Computed values

r2SCAN gives a neutral Co-on-Ir antisite (Co_{Ir}) in CoIrSc2 in Fm-3m, #225 (supercell of 32 atoms) an average outward displacement of the defect's nearest neighbors of -0.021 Å and a maximum change in position of a host atom of 0.021 Å.
PBEsol predicts that Ag substituting for Mg (Ag_{Mg}) in InMgRh2 in Fm-3m, #225 (25% Ag-doped) has a density of states within about 0.4 eV of the Fermi energy of 0.543 states/eV per atom.
HSE06 gives Cr substituting for vanadium (Cr_{V}) in CaO6V2 in C2/m, #12 (25% Cr-doped) (remark: doubtful) a computed largest spacing between adjacent energy levels near the Fermi level of 3.226 eV.
PET-OMat-S (machine-learned potential) predicts that CoPdNi3 in Cm (remark: without LO-TO splitting) has a top zone-centre optical mode of 256 cm^-1.
HSE06 gives the (010) surface of Mo2RuTe4 in P-1 (13.9 Å film) a computed lowest direct bandgap of 0.733 eV.
HSE12 gives a (11-20)-oriented MnO6SrTe surface in P312, #149 (7.6-Å-thick slab) (remark: doubtful: it includes the strain energy of another functional's geometry) a γ_surf of 1.30 J m-2.
LDA predicts that Pb substituting for Ca (Pb_{Ca}) in CaS2Y in R-3m, #166 (1/7 substitution) has a density of states within about 0.4 eV of the Fermi energy of 0.374 states/eV per atom.
r²SCAN+SOC gives Cd substituting for Zn (Cd_{Zn}) in In2TiZn in P4/mmm, #123 (1/8 substitution) an energy of substitution of 0.24 eV.
rVV10+SOC gives the (111) surface of Fe3As in Pm-3m (4.1 Å film) (remark: doubtful: it includes the strain energy of another functional's geometry) a γ_surf of 1.18 J m-2.
PBEsol predicts that the (11-20) surface of RbLi2BiCl6 in R-3 (9.9 Å film) (remark: doubtful: the cell's symmetry or starting geometry may have kept it from a lower structure) has a valence band maximum below the vacuum level of 6.99 eV.
r²SCAN+SOC gives In substituting for Sn (In_{Sn}) in AgScSn in P6_3mc, #186 (1/12 substitution) (remark: doubtful) an energy of substitution of 0.36 eV.
r2SCAN predicts that a (10-10)-oriented FePdTe2 surface in P-3m1, #164 (10.3-Å-thick slab) has an electron work function of 4.94 eV.